Compound, Space group, System, Method, Remark, Result
As2Se3, C2/m, "Co on As's site, on the 4i site with 6 Se neighbours at a mean 2.68 Å", r²SCAN+rVV10, this charge state isn't settled, "nearest-neighbour distance d_NN of Co (neighbour: Se), charge 0 2.39 Å; off-center displacement of Co (charge state 0) 0.17 Å; nearest-neighbour distance d_NN of Co (neighbour: Se), charge -1 2.53 Å; off-center displacement of Co (charge state -1) 0.11 Å; nearest-neighbour distance d_NN of Co (neighbour: Se), charge -3 2.49 Å; off-center displacement of Co (charge state -3) 0.27 Å"
wurtzite CdSe, "P6_3mc, #186", interstitial Co, HSE, -, "nearest-neighbour distance d_NN of Co (neighbour: Se), charge +2 2.43 Å; nearest-neighbour distance d_NN of Co (neighbour: Se), charge +1 2.44 Å"